- tetragonal V8Au intermetallic (space group I4/mmm), +1% biaxial strain in the (001) plane: r²SCAN+SOC DOS near EF (about ±0.2 eV) 0.974 states/eV per atom